ZrSSe/ZrSe$_{2}$ heterobilayer (ZrSSe on top, ordered Se-Zr-S from the bottom) under interlayer sliding from AbC AcB to AbC BaC stacking, sites lettered from the bottom, anions in capitals, strained to a common lattice
functional: rev-vdW-DF2
remark: not checked against measurements; sensitive to the choice of valence shells
interlayer binding energy (in AbC AcB stacking): 19.11 meV/Å²
sliding barrier (out of AbC AcB stacking): 14.77 meV per unit cell
sliding barrier per area (out of AbC AcB stacking): 1.219 meV/Å²
sliding barrier (out of AbC BaC stacking): 12.37 meV per unit cell
peak interlayer shear stress (out of AbC AcB stacking): 276 MPa

180°-twisted heterobilayer of MgCl$_{2}$ atop HfS$_{2}$ sliding from the stacking sequence AbC AcB to AbC BaC, sites lettered from the bottom, anions in capitals, strained to a common lattice
functional: optB86b-vdW
remark: not checked against measurements; this method probably binds layers somewhat too strongly
interlayer binding energy (in AbC AcB stacking): 18.04 meV/Å²
sliding barrier (out of AbC AcB stacking): 14.34 meV per unit cell
sliding barrier per area (out of AbC AcB stacking): 1.266 meV/Å²
sliding barrier (out of AbC BaC stacking): 7.33 meV per unit cell

bilayer of GaSe-type In2SeTe (Se-In-In-Te from the bottom) sliding from AbbA BccB to AbbA CaaC stacking, sites lettered from the bottom, anions in capitals
functional: optB86b-vdW
remark: not checked against measurements; sensitive to the choice of valence shells
interlayer binding energy (in AbbA BccB stacking): 18.95 meV/Å²
sliding barrier (out of AbbA BccB stacking): 25.80 meV per unit cell
sliding barrier per area (out of AbbA BccB stacking): 1.714 meV/Å²
sliding barrier (out of AbbA CaaC stacking): 19.34 meV per unit cell
peak interlayer shear stress (out of AbbA BccB stacking): 347 MPa

bilayer of GaSe-type Ga2SSe (Se-Ga-Ga-S from the bottom) on SnS2 sliding from AbC AbbA to AbC BccB stacking, sites lettered from the bottom, anions in capitals, strained to a common lattice
functional: LDA
remark: not checked against measurements; the LDA lacks long-range dispersion
interlayer binding energy (in AbC AbbA stacking): 9.93 meV/Å²

180°-twisted heterobilayer of PtS$_{2}$ atop HfS$_{2}$ sliding from the stacking sequence AbC AcB to AbC BaC, sites lettered from the bottom, anions in capitals, strained to a common lattice
functional: optB86b-vdW
remark: not checked against measurements; this method probably binds layers somewhat too strongly
interlayer binding energy (in AbC AcB stacking): 21.93 meV/Å²
sliding barrier (out of AbC AcB stacking): 20.03 meV per unit cell
sliding barrier per area (out of AbC AcB stacking): 1.808 meV/Å²
sliding barrier (out of AbC BaC stacking): 10.34 meV per unit cell

monolayer PtS2 on a polar monolayer of CuGaP2Se6, √3×√3 on 1×1 cells, rotated by 30°, the polar layer strained to fit, the polar layer's dipole towards PtS2, which lies on its side with the Cu
functional: optB86b-vdW
remark: not checked against measurements; the polarity is only the starting one, as the polar layer doesn't keep both; sensitive to the choice of valence shells
interlayer binding energy: 23.89 meV/Å²
interlayer spacing between the facing atomic planes: 2.960 Å

monolayer SnS$_{2}$ supported by a polar CuInP$_{2}$Se$_{6}$ monolayer, √3×√3 on 1×1 cells, rotated by 30°, the polar layer strained to fit, the polar layer's dipole towards SnS2, which lies on its side with the Cu
functional: rev-vdW-DF2
remark: not checked against measurements; sensitive to the choice of valence shells
interlayer binding energy: 18.61 meV/Å²
interlayer spacing between the facing atomic planes: 3.060 Å

bilayer of α-In2Se3-type Al2Te3 (fourfold side down) on α-In2Se3-type Al2Te3 (fourfold side up) sliding from AcBbA BaAcB to AcBbA CbBaC stacking, sites lettered from the bottom, anions in capitals
functional: rev-vdW-DF2
remark: not checked against measurements; sensitive to the choice of valence shells
interlayer binding energy (in AcBbA CbBaC stacking): 16.36 meV/Å²
peak interlayer shear stress (out of AcBbA CbBaC stacking): 324 MPa

bilayer of α-In2Se3-type Ga2S3 (fourfold side down) on α-In2Se3-type Ga2S3 (fourfold side up) sliding from AcBbA BaAcB to AcBbA CbBaC stacking, sites lettered from the bottom, anions in capitals
functional: optB86b-vdW
remark: not checked against measurements; this method probably binds layers somewhat too strongly
interlayer binding energy (in AcBbA CbBaC stacking): 19.43 meV/Å²

antiparallel bilayer of CdI2-type ZnCl2 on GaS sliding from AbbA BaC to AbbA CbA stacking, sites lettered from the bottom, anions in capitals, strained to a common lattice
functional: LDA
remark: not checked against measurements; the LDA lacks long-range dispersion
interlayer binding energy (in AbbA BaC stacking): 7.56 meV/Å²

monolayer WS2 on a polar monolayer of α-In2Se3, √7×√7 on 2×2 cells, rotated by 19°, the polar layer strained to fit, the polar layer's dipole away from WS2, which lies on its sixfold side
functional: rev-vdW-DF2
remark: not checked against measurements; sensitive to the choice of valence shells
interlayer binding energy: 15.96 meV/Å²
interlayer spacing between the facing atomic planes: 3.240 Å

5-layer WSe$_{2}$ slab with the stacking sequence AbA BcB AbA CaC AcA, sites lettered from the bottom, anions in capitals
functional: rev-vdW-DF2
remark: not checked against measurements; sensitive to the choice of valence shells
interlayer binding energy (per interface): 22.64 meV/Å²